| Formula | System | Functional | Remark | O 1s binding energy shift in the initial-state approximation, relative to the O mean in the pristine film [eV] | Initial-state O 1s core-level binding energy shift relative to the same atom in the defect-free structure [eV] |
|---|---|---|---|---|---|
| a-InGaZnO4 | O atom (bonded to 1 In and 3 Zn; 3.28 Å from the defect) at an O vacancy (charge +2; the missing O was bonded to 1 In and 3 Zn; nearest metals Zn at 2.0 Å, Zn at 2.1 Å, In at 2.3 Å, Zn at 2.6 Å and In at 3.2 Å) | DFT (r2SCAN) | not checked against measurements; a learned potential made the glass; without the cell's charged background, about 0.2 eV higher per unit of positive charge; with the core hole its sign may differ | 0.38 | 0.34 |